compound & space group & case & method & remark & highest optical phonon frequency at Γ [1/cm] \\
\hline
HfSSe & P3m1, trigonal & [1$\bar{1}$00] axis strained uniaxially by +1.5% & PBE+D3(BJ) & without LO-TO splitting & 300 \\